Computed values

Calculations on a surface Al atom (bonded to F and 3 O; 1.6 Å below the adsorbate-free surface's top heavy atom) beside intact adsorbed NH3 on amorphous Al2O3 with 7.2 F per nm² (coverage 0.90 per nm²) with r2SCAN ΔSCF on r2SCAN+rVV10 geometries (remark: its lab check passed, but had no case like this; one small patch, and a learned potential made the glass; the surface is metastable, as it has a lower form; a bond of the surface opens) yield a core-level Al 2p3/2 binding-energy shift (relative to the substrate's own line) of -0.10 eV, an initial-state part of the Al 2p3/2 shift (relative to the substrate's own line) of -0.56 eV and a final-state (screening) part of the Al 2p3/2 shift (relative to the substrate's own line) of 0.46 eV.
With r2SCAN ΔSCF on r2SCAN+rVV10 geometries, we obtain for an Al atom (in AlCl2; bonded to 2 Cl, and to 3 Ir of the surface) of the adsorbed product of the step AlCl3 → AlCl2* + Cl* on bare Ir(111) (coverage 0.98 per nm²) (remark: not checked against measurements; the product may have lower forms) a core-level Al 2p3/2 binding-energy shift (relative to Al bonded to 3 Cl in gaseous AlCl3, after adding the adsorbate-free surface's work function) of -4.01 eV, an initial-state part of the Al 2p3/2 shift (relative to Al bonded to 3 Cl in gaseous AlCl3, after adding the adsorbate-free surface's work function) of -0.89 eV and a final-state (screening) part of the Al 2p3/2 shift (relative to Al bonded to 3 Cl in gaseous AlCl3, after adding the adsorbate-free surface's work function) of -3.12 eV.
Calculations on an Al atom (bonded to 3 C, and to O of the surface) of intact adsorbed AlEt3 on SiO2(0001) (α-quartz, 9.7 geminal silanols/nm²) (θ = 0.70 nm⁻²) with r2SCAN ΔSCF on r2SCAN+rVV10 geometries (remark: not checked against measurements) yield a core-level Al 2p3/2 binding-energy shift (relative to Al bonded to 3 C in gaseous AlEt3) of -1.23 eV, an initial-state part of the Al 2p3/2 shift (relative to Al bonded to 3 C in gaseous AlEt3) of -0.42 eV and a final-state (screening) part of the Al 2p3/2 shift (relative to Al bonded to 3 C in gaseous AlEt3) of -0.81 eV.
Calculations on an Al atom (in Al2Cl5; bonded to 3 Cl, and to 3 Cu of the surface; one of 2 alike) of reacted Al2Cl6 (split into Al2Cl5 (on Cu) and Cl (on Cu)) on bare Cu(111) slab (θ = 1.14 nm⁻²) with r2SCAN ΔSCF on r2SCAN+rVV10 geometries (remark: not checked against measurements; other products may be lower) yield a core-level Al 2p3/2 binding-energy shift (relative to Al bonded to 4 Cl in gaseous Al2Cl6, after adding the adsorbate-free surface's work function) of -3.64 eV, an initial-state part of the Al 2p3/2 shift (relative to Al bonded to 4 Cl in gaseous Al2Cl6, after adding the adsorbate-free surface's work function) of -0.91 eV and a final-state (screening) part of the Al 2p3/2 shift (relative to Al bonded to 4 Cl in gaseous Al2Cl6, after adding the adsorbate-free surface's work function) of -2.73 eV.
Calculations on an Al atom (bonded to 3 C, and to O of the surface) of intact adsorbed AlEt3 on clean monoclinic HfO2(-111) slab (θ = 0.76 nm⁻²) with HSE06 ΔSCF on r2SCAN+rVV10 geometries (remark: not checked against measurements) yield a core-level Al 2p3/2 binding-energy shift (relative to Al bonded to 3 C in gaseous AlEt3) of -1.57 eV.
With PBEsol ΔSCF on r2SCAN+rVV10 geometries, we obtain for an Al atom (in C2H5Al; bonded to C, and to 3 Si and 3 Co of the surface) of reacted AlEt3 (split into C2H5Al (on Co and Si) and 2 × C2H5 (on Si)) on (111)-oriented CoSi2 with a bare surface ending in the atomic planes Si, Co, Si (θ = 0.91 nm⁻²) (remark: not checked against measurements; other products may be lower) a core-level Al 2p3/2 binding-energy shift (relative to Al bonded to 3 C in gaseous AlEt3, after adding the adsorbate-free surface's work function) of -1.10 eV.
Calculations on an Al atom (in CH3Al; bonded to C, and to 4 W of the surface) of reacted AlMe3 (split into CH3Al (on W) and 2 × CH3 (on W)) on bare W(110) slab (θ = 0.88 nm⁻²) with PBEsol ΔSCF on r2SCAN+rVV10 geometries (remark: not checked against measurements; other products may be lower) yield a core-level Al 2p3/2 binding-energy shift (relative to Al bonded to 3 C in gaseous AlMe3, after adding the adsorbate-free surface's work function) of -2.41 eV.
Calculations on a surface Al atom (bonded to 6 Ru and 4 Al, and to Ru of the adsorbate; level with the adsorbate-free surface's top heavy atom; one of 2 alike) beside reacted RuCp2 (split into C10H9Ru (on Al and Ru) and H (on Ru)) on bare, unpassivated (110) RuAl (θ = 1.00 nm⁻²) with RPBE ΔSCF on r2SCAN+rVV10 geometries (remark: its lab check passed, but had no case like this; other products may be lower) yield a core-level Al 2p3/2 binding-energy shift (relative to the substrate's own line) of 0.39 eV.
Calculations on a surface Al atom (bonded to 6 Ni and 4 Al, and to O of the adsorbate; 0.1 Å above the adsorbate-free surface's top heavy atom; one of 2 alike) beside intact adsorbed SO2 on bare, unpassivated (110) NiAl (θ = 1.08 nm⁻²) with PBEsol ΔSCF on r2SCAN+rVV10 geometries (remark: its lab check passed, but had no case like this) yield a core-level Al 2p3/2 binding-energy shift (relative to the substrate's own line) of 0.36 eV.
Calculations on an Al atom (in C4H10Al; bonded to 2 C, and to 2 O of the surface) of reacted AlEt3 (split into C4H10Al (on O) and C2H5 (on Ga)) on am-InGaZnO4 with a surface OH concentration of 6.9 per nm² (θ = 0.86 nm⁻²) with HSE06 ΔSCF on r2SCAN+rVV10 geometries (remark: not checked against measurements; one small patch, and a learned potential made the glass; the surface is metastable, as it has a lower form; other products may be lower) yield a core-level Al 2p3/2 binding-energy shift (relative to Al bonded to 3 C in gaseous AlEt3) of -1.00 eV.
Calculations on an Al atom (in CH3Al; bonded to C, and to 3 Co of the surface) of reacted AlMe3 (split into CH3Al (on Co) and 2 × CH3 (on Co)) on bare Co(0001) slab (θ = 1.19 nm⁻²) with PBEsol ΔSCF on r2SCAN+rVV10 geometries (remark: not checked against measurements; other products may be lower) yield a core-level Al 2p3/2 binding-energy shift (relative to Al bonded to 3 C in gaseous AlMe3, after adding the adsorbate-free surface's work function) of -1.69 eV.
With r2SCAN ΔSCF on r2SCAN+rVV10 geometries, we obtain for an Al atom (in CH3Al; bonded to C, and to 3 Si of the surface) of reacted AlHMe2 (split into CH4Al (on Si) and CH3 (on Si)) on clean (100) surface of silicon with p(2×2) ordering of buckled dimers (θ = 0.85 nm⁻²) (remark: not checked against measurements; other products may be lower) a core-level Al 2p3/2 binding-energy shift (relative to Al bonded to H and 2 C in gaseous AlHMe2) of -1.28 eV, an initial-state part of the Al 2p3/2 shift (relative to Al bonded to H and 2 C in gaseous AlHMe2) of 1.98 eV and a final-state (screening) part of the Al 2p3/2 shift (relative to Al bonded to H and 2 C in gaseous AlHMe2) of -3.26 eV.